DFT results

PBEsol ΔSCF on r2SCAN+rVV10 geometries gives a C atom (in a molecule with no bond to the surface; bonded to H and 2 N; C-N 1.32 to 1.36 Å) of intact adsorbed 1,2,4-triazole on amorphous SiO2 with 4.1 Si-CH3 per nm² (coverage 0.69 per nm²) (remark: its lab check passed, but had no case like this; one small patch, and a learned potential made the glass) a BE(C 1s) relative to E_vac of the surface prior to adsorption (single-line experimental calibration) of 290.44 eV. r2SCAN ΔSCF on r2SCAN+rVV10 geometries gives a C atom (bonded to 2 H, C and Ru, and to Hf of the surface) of intact adsorbed (2,4-dimethylpentadienyl)(ethylcyclopentadienyl)ruthenium on hydroxylated m-HfO2(-111) slab with 2.3 singly coordinated and 2.3 bridge-bonded OH groups per nm² of surface (coverage 0.76 per nm²) (remark: its lab check passed, but had no case like this) a BE(C 1s) relative to E_vac of the surface prior to adsorption (single-line experimental calibration) of 288.88 eV. HSE06 ΔSCF on r2SCAN+rVV10 geometries gives a C atom (bonded to 3 C and Sc; one of 3 alike) of gaseous tris(methylcyclopentadienyl)scandium (Sc(MeCp)3) (isolated molecule) (remark: its lab check passed, but lacked some of these elements) a C 1s BE (vs. E_vac, one-point calibration to experiment) of 289.76 eV and a ΔE_B(C 1s) relative to C bound to 4 H in CH4(g) of -1.08 eV. r2SCAN ΔSCF on r2SCAN+rVV10 geometries gives a C atom (in C3H9Si; bonded to 3 H and Si; one of 3 alike) of reacted SiMe3Cl (split into C3H9Si (on O) and Cl (with no bond to the surface)) on Ge(100)(2×1) with 0.5 ML OH and 0.5 ML H paired on each dimer, with OH confined to one side of the row (coverage 0.78 per nm²) (remark: its lab check passed, but had no case like this; other products may be lower) a BE(C 1s) relative to E_vac of the surface prior to adsorption (single-line experimental calibration) of 289.13 eV. PBEsol ΔSCF on r2SCAN+rVV10 geometries gives a C atom (in C2H5; bonded to 2 H and C, and to Al of the surface) of reacted GaEt3 (split into C4H10Ga (on Al and O) and C2H5 (on Al)) on clean α-Al2O3(0001) slab (coverage 0.73 per nm²) (remark: its lab check passed, but had no case like this; other products may be lower) a BE(C 1s) relative to E_vac of the surface prior to adsorption (single-line experimental calibration) of 288.22 eV. RPBE ΔSCF on r2SCAN+rVV10 geometries predicts that a C atom (bonded to 3 H and Al, and to Mo of the surface) of intact adsorbed AlMe2(OiPr) on Mo(110) (clean surface) (coverage 0.89 per nm²) (remark: its lab check passed, but had no case like this; at best metastable, as a reacted form is lower) has a binding energy of the C 1s photoemission line (zero at the Fermi level, calibrated using one measured line) of 283.56 eV. RPBE ΔSCF on r2SCAN+rVV10 geometries predicts that a C atom (bonded to H and 2 N) of intact adsorbed imidazole on Cu(111) (clean surface) (coverage 1.14 per nm²) (remark: its lab check passed, but had no case like this) has a binding energy of the C 1s photoemission line (zero at the Fermi level, calibrated using one measured line) of 286.35 eV. r2SCAN ΔSCF on r2SCAN+rVV10 geometries gives a C atom (bonded to 2 H, N and C; one of 3 alike) of gaseous triethylamine (NEt3) (isolated molecule) a C 1s BE (vs. E_vac, one-point calibration to experiment) of 291.05 eV, a ΔE_B(C 1s) relative to C bound to 4 H in CH4(g) of 0.21 eV, a C 1s binding-energy shift excluding final-state relaxation, relative to C coordinated to 4 H in gaseous CH4 of 1.09 eV and a final-state relaxation contribution to the C 1s chemical shift from carbon bonded to 4 hydrogen atoms in the free CH4 molecule of -0.88 eV. r2SCAN ΔSCF on r2SCAN+rVV10 geometries predicts that a C atom (in CH3; bonded to 3 H, and to Ir of the surface; one of 2 alike) of reacted InMe3 (split into CH3In (on Ir) and 2 × CH3 (on Ir)) on bare Ir(111) (coverage 0.98 per nm²) (remark: its lab check passed, but had no case like this; other products may be lower) has a binding energy of the C 1s photoemission line (zero at the Fermi level, calibrated using one measured line) of 282.73 eV. RPBE ΔSCF on r2SCAN+rVV10 geometries predicts that a C atom (in C4H12N2Si; bonded to 3 H and N; C-N 1.46 Å; one of 2 alike) of reacted SiH2(NMe2)2 (split into C4H12N2Si (on O and Ru) and 2 × H (on Ru)) on (2×2)-O/Ru(0001) (0.25 ML, hcp hollow) (coverage 0.99 per nm²) (remark: its lab check passed, but had no case like this; other products may be lower; the hole is probably overscreened in this small cell) has a binding energy of the C 1s photoemission line (zero at the Fermi level, calibrated using one measured line) of 285.47 eV. HSE06 ΔSCF on r2SCAN+rVV10 geometries gives a C atom (in CH3AlCl; bonded to 3 H and Al) of reacted AlMe2Cl (split into CH3AlClF (with F from the slab, on F) and CH3 (on Si)) on F-covered Si(100)-p(2×1) with all dimers doubly occupied (one F per dimer Si) (coverage 0.85 per nm²) (remark: its lab check passed, but had no case like this; other products may be lower) a BE(C 1s) relative to E_vac of the surface prior to adsorption (single-line experimental calibration) of 289.83 eV. r2SCAN ΔSCF on r2SCAN+rVV10 geometries predicts that a C atom (in C8H12Pt; bonded to 3 C) of reacted Pt(MeCp)Me3 (split into C8H12Pt (on Al and Ru), CH3 (on Al and Ru) and H (on Ru)) on clean RuAl(110) slab (coverage 1.00 per nm²) (remark: its lab check passed, but had no case like this; other products may be lower) has a binding energy of the C 1s photoemission line (zero at the Fermi level, calibrated using one measured line) of 283.92 eV. RPBE ΔSCF on r2SCAN+rVV10 geometries predicts that a C atom (in C5MoO5; bonded to O and Mo; one of 5 alike) of reacted Mo(CO)6 (split into C5MoO5 (on Ni and Si) and CO (on Ni)) on clean (010) face of orthorhombic NiSi (Pnma, shortest axis b) (coverage 0.89 per nm²) (remark: its lab check passed, but had no case like this; the thin slab distorts; the surface is metastable, as it has a lower form; other products may be lower) has a binding energy of the C 1s photoemission line (zero at the Fermi level, calibrated using one measured line) of 285.99 eV. HSE06 ΔSCF on r2SCAN+rVV10 geometries gives a C atom (in C2H5Zn; bonded to 3 H and C) of reacted ZnEt2 (split into C2H5Zn (on Ge) and C2H5 (on Si)) on hydrogen-passivated Si0.5Ge0.5(100)-2×1 surface (one H on each dimer atom) (coverage 0.82 per nm²) (remark: its lab check passed, but had no case like this; one random arrangement of the alloy; other products may be lower) a BE(C 1s) relative to E_vac of the surface prior to adsorption (single-line experimental calibration) of 289.73 eV. RPBE ΔSCF on r2SCAN+rVV10 geometries predicts that a C atom (bonded to O and 2 C; one of 6 alike) of gaseous tris(acetylacetonato)aluminium (Al(acac)3) (isolated molecule) (remark: its lab check passed, but lacked some of these elements) has a C 1s BE (vs. E_vac, one-point calibration to experiment) of 291.86 eV and a ΔE_B(C 1s) relative to C bound to 4 H in CH4(g) of 1.02 eV. PBEsol ΔSCF on r2SCAN+rVV10 geometries gives a C atom (bonded to 4 C) of gaseous pivalic acid (tBuCOOH) (isolated molecule) a C 1s BE (vs. E_vac, one-point calibration to experiment) of 291.41 eV and a ΔE_B(C 1s) relative to C bound to 4 H in CH4(g) of 0.57 eV.